First-principles data

hydroxylated α-Al2O3(0001), with 15.3 bridging OH per nm², intact adsorbed SiPh(OMe)3, coverage 0.73 per nm²; r2SCAN on r2SCAN+rVV10 geometries; change in the vacuum energy level from the adsorbate-free to the adsorbate-covered surface -0.39 eV
bare monoclinic-phase ZrO2 (-111) substrate, intact adsorbed InMe3, coverage 0.75 per nm²; r2SCAN on r2SCAN+rVV10 geometries; change in the vacuum energy level from the adsorbate-free to the adsorbate-covered surface 0.03 eV
hydroxylated wurtzite ZnO(0001) (5.6 bridging OH/nm²), intact adsorbed C2H4, coverage 0.92 per nm²; r2SCAN on r2SCAN+rVV10 geometries (remark: the slab has an unscreened polarization field; a bond of the surface opens); change in the vacuum energy level from the adsorbate-free to the adsorbate-covered surface 0.98 eV
Si(100)-(2×1), with one NH2 and one H on each dimer, and every NH2 on the same side of the row, intact adsorbed SiF4, coverage 0.85 per nm²; r2SCAN on r2SCAN+rVV10 geometries; change in the vacuum energy level from the adsorbate-free to the adsorbate-covered surface 0.59 eV
AlN(0001), with OH on three in four of the top Al atoms and H2O on the rest, reacted NH3 (turned into NH4 (with H from the slab, with no bond to the surface)), coverage 1.00 per nm²; r2SCAN on r2SCAN+rVV10 geometries (remark: the slab has an unscreened polarization field; the surface is metastable, as it has a lower form; other products may be lower); change in the vacuum energy level from the adsorbate-free to the adsorbate-covered surface -0.82 eV
(-111)-oriented monoclinic HfO2 after surface hydroxylation (2.3 × 10¹⁴ terminal and 2.3 × 10¹⁴ bridging OH groups/cm²), intact adsorbed Al(NMe2)3, coverage 0.76 per nm²; r2SCAN on r2SCAN+rVV10 geometries; change in the vacuum energy level from the adsorbate-free to the adsorbate-covered surface -0.16 eV